DFT results

HSE06 run on monoclinic hafnium oxide in No. 14, S-La pair (S_O–La_Hf) (remark: the host may rearrange around La_Hf–S_O(+3); a level of La_Hf–S_O may be missing) finished: total magnetisation (charge state +3) = 0 μB
HSE06 run on monoclinic zirconia, F-La pair (F_i–La_Zr) finished: total magnetisation (charge state -2) = 0 μB
HSE06 run on gallium arsenide (GaAs), S-C pair (S_As–C_As) finished: total magnetisation (charge state 0) = 0 μB
HSE06 run on silicon (Si), Cl-As pair (Cl_i–As_Si) finished: total magnetisation (charge state +2) = 0 μB, total magnetisation (charge state 0) = 0 μB
HSE06 run on gallium nitride (GaN), Si-Be pair (Si_Ga–Be_Ga) finished: total magnetisation (charge state 0) = 0 μB
HSE06 run on α-quartz silica in No. 154, vacancy-C pair (V_O–C_O) (remark: C_O–v_O(0) has rearranged away from the named sites; another spin is within 0.1 eV) finished: total magnetisation (charge state 0) = 2 μB
HSE06 run on monoclinic gallium oxide, vacancy-Si pair (V_O–Si_Ga) (remark: Si_Ga–v_O(+3) has rearranged away from the named sites) finished: total magnetisation (charge state +3) = 0 μB
HSE06 run on 4H-silicon carbide in No. 186, H-P pair (H_i–P_Si) finished: total magnetisation (charge state +2) = 0 μB, total magnetisation (charge state 0) = 0 μB
HSE06 run on aluminum nitride (AlN), vacancy-Ga pair (V_N–Ga_Al) finished: total magnetisation (charge state +3) = 0 μB, total magnetisation (charge state +2) = 1 μB, total magnetisation (charge state +1) = 0 μB, total magnetisation (charge state 0) = 1 μB, total magnetisation (charge state -1) = 0 μB, total magnetisation (charge state -2) = 1 μB
HSE06 run on corundum (alumina), H-vacancy pair (H_i–V_Al) (remark: the host may rearrange around v_Al–H_i(+1)) finished: total magnetisation (charge state +1) = 1 μB
HSE06 run on hafnium silicate (HfSiO4) in No. 141, vacancy-P pair (V_Hf–P_Si) (remark: the host may rearrange around P_Si–v_Hf(+2); P_Si–v_Hf can rearrange into a lower defect) finished: total magnetisation (charge state +2) = 1 μB